Simulation summary

Crystal & Symmetry & Case & experiment & Theory & Remark & Result \\
\hline
Cl₆Cu₂Ge & R3̄, rhombohedral & - & - & HSE06+D3 & - & computed direct band gap 2.096 eV \\
STeW & F4̄3m, cubic & - & - & HSE12 & - & DOS within ~0.4 eV of EF 0.506 states/eV per atom \\
AsMo₃P₂ & P6̄m2, hexagonal & fixed Ta₃AsP₂ cell & - & r²SCAN+SOC & - & DOS within ~0.2 eV of EF 0.468 states/eV per atom \\
L10 manganese aluminum & - & - & MnAl (τ, P4/mmm): ordered moment = 1.94 μB (for Mn) & PBEsol & - & DOS within ~0.4 eV of EF 0.593 states/eV per atom; spin polarization near EF -39.56 %; maximum site-projected spin moment 2.289 Bohr magnetons \\
LiCd2InSe2S2 & Fmm2 & - & - & PET-OMat-S+D3(BJ) (machine-learned potential) & - & frequency of the lowest Γ-point optical mode (negative values denote imaginary frequencies) 54.99 1/cm \\
AsGa₂In₂P₃ & P3m1, trigonal & - & - & PBEsol & without LO-TO splitting & highest phonon wavenumber at q = 0 (without LO–TO splitting) 366 1/cm \\
BrCa₂Cl₂O₂ & C2/m, monoclinic & - & - & HSE06 & - & volume 22.0 Å³/atom \\
Ag₂InGaTe₄ (silver indium gallium telluride) & I4̄, tetragonal & under 8 GPa pressure & - & HSEsol & - & volume 27.6 Å³/atom \\